{"compound": "Zr2MoCu", "space_group": "P4/mmm", "method": "LDA", "mean density of states in a window of roughly ±0.2 eV centred on EF [states/eV per atom]": 0.911, "average electron speed at the Fermi level [10⁵ m/s]": 3.582}
{"compound": "ScNbSi", "space_group": "P4/nmm", "system": "(001) surface, 14.6 Å film", "method": "PBEsol", "mean density of states in a window of roughly ±0.2 eV centred on EF [states/eV per atom]": 0.847}
{"compound": "Rh4Pd", "system": "(001) film, about 14 Å thick ({110} on the underlying cubic axes), with Co for the outermost Rh", "method": "PBEsol", "mean density of states in a window of roughly ±0.2 eV centred on EF [states/eV per atom]": 1.566, "electron spin polarization in an energy window around EF [%]": -10.63, "largest local magnetic moment (spin contribution) [μ_B]": 2.018}
{"compound": "UAsTe", "space_group": "P4/nmm", "system": "(100) surface, 8.1 Å film", "method": "r2SCAN", "mean density of states in a window of roughly ±0.2 eV centred on EF [states/eV per atom]": 0.619, "electron spin polarization in an energy window around EF [%]": 54.26, "largest local magnetic moment (spin contribution) [μ_B]": 2.394}